Simulation summary

## LaCu$_2$Ga$_2$ (I4/mmm)
r²SCAN results
Im ε$_{inter}$ at ħω = 0.5 eV: 50
Im ε$_{inter}$ at ħω = 0.75 eV: 36
Im ε$_{inter}$ at ħω = 1 eV: 38
Im ε$_{inter}$ at ħω = 1.25 eV: 29
Im ε$_{inter}$ at ħω = 1.5 eV: 19
Im ε$_{inter}$ at ħω = 2 eV: 14

## Sr$_2$FeGa$_3$ (P6$_3$/mmc)
r²SCAN results
Im ε$_{inter}$ at ħω = 0.5 eV: 48
Im ε$_{inter}$ at ħω = 0.75 eV: 49
Im ε$_{inter}$ at ħω = 1 eV: 52
Im ε$_{inter}$ at ħω = 1.25 eV: 38
Im ε$_{inter}$ at ħω = 1.5 eV: 31
Im ε$_{inter}$ at ħω = 2 eV: 15

## Pd5TlAs (P4/mmm)
r²SCAN results
Im ε$_{inter}$ at ħω = 3 eV: 11
Im ε$_{inter}$ at ħω = 5 eV: 5.5

## TlMnBrCl2 (P4/mmm)
r²SCAN+U+rVV10 results
ΔE to next VB (same spin): 0.00 eV

## AlSiAsSe (P3m1)
r²SCAN+rVV10 results
n-type DOS effective mass: 1.4 m_0
CB effective density of states at room temperature: 4.1e+19 per cm³
CB1–CB2 separation: 0.43 eV
effective mass of a hole (m*$_h$): 0.43 m_0
valence-band density-of-states effective mass: 0.81 m_0
300 K effective density of valence-band states N$_V$: 1.8e+19 per cm³

## CeNi$_9$Si$_2$ (I4$_1$/amd)
r²SCAN results
hyperbolic bandwidth: 0.00 eV
mean imaginary part of the interband dielectric function from 800 to 2500 nm: 65

## SrSnS3 (Cmcm)
r²SCAN results
m$_e$*: 0.20 m_0

## Mg2IrAl (P63/mmc)
r²SCAN results
average Bader charge of Mg: 1.53 e
average Bader charge of Ir: -4.65 e
average Bader charge of Al: 1.58 e